| formula | space group | case | measured | functional | remark | result |
|---|---|---|---|---|---|---|
| LaTiNO2 | I212121, orthorhombic | +1% biaxial strain in the (001) plane | - | r2SCAN | - | a 5.671 angstrom; unit-cell edge length b 5.688 angstrom; c 7.732 angstrom; crystallographic density Dx 6.199 g/cm³; mean nearest-neighbour (NN) spacing 2.091 angstrom; minimum first-shell distance around N 1.946 angstrom |
| NbMoW2Ru4Co8 | I4mm | at 5 GPa | - | r2SCAN | - | a 5.184 angstrom; c 14.50 angstrom; crystallographic density Dx 12.21 g/cm³; mean nearest-neighbour (NN) spacing 2.524 angstrom; minimum first-shell distance around Nb 2.536 angstrom; longest center-to-vertex distance in the Nb coordination polyhedron 2.674 angstrom |
| VPtS4 | P2/m | - | - | r2SCAN+rVV10 | - | a 5.362 angstrom; unit-cell edge length b 3.430 angstrom; c 5.995 angstrom; crystallographic density Dx 5.637 g/cm³; mean nearest-neighbour (NN) spacing 2.384 angstrom; angle β between the conventional lattice vectors a and c 90.21 degrees |
| InF3 | R-3c, rhombohedral | -2% biaxial strain in the (0001) plane | unstrained InF3 (VF3 type, R-3c): a = 5.419, c = 14.43 Å; unstrained InF3 (hexagonal, R-3c): density 4.39 g/cm³ (298 K) | r2SCAN | doubtful: the pseudopotential, basis or grid may have caused an error | a 5.141 angstrom; c 14.91 angstrom; crystallographic density Dx 5.014 g/cm³ |
| LaMnSbO6 | P312, trigonal | -1% biaxial strain in the (0001) plane | - | PBEsol | - | a 5.071 angstrom; c 5.238 angstrom; crystallographic density Dx 5.859 g/cm³; mean nearest-neighbour (NN) spacing 1.964 angstrom; minimum first-shell distance around Mn 1.895 angstrom; longest center-to-vertex distance in the Mn coordination polyhedron 1.895 angstrom |
| YPd2Sb | Fm-3m, cubic | - | - | r2SCAN | - | a 6.772 angstrom; crystallographic density Dx 9.059 g/cm³; mean nearest-neighbour (NN) spacing 2.932 angstrom |
| ordered ZrW0.5Mo0.5Cr | C2/m, monoclinic | - | - | r2SCAN | - | a 9.015 angstrom; unit-cell edge length b 5.163 angstrom; c 5.302 angstrom; crystallographic density Dx 9.394 g/cm³; mean nearest-neighbour (NN) spacing 2.733 angstrom; angle β between the conventional lattice vectors a and c 125.8 degrees |
| Ga2AlP3 | Cm, monoclinic | +1% biaxial strain in the (010) plane | - | r2SCAN | - | a 14.47 angstrom; unit-cell edge length b 3.829 angstrom; c 9.291 angstrom; crystallographic density Dx 3.480 g/cm³; mean nearest-neighbour (NN) spacing 2.367 angstrom; minimum first-shell distance around Al 2.365 angstrom |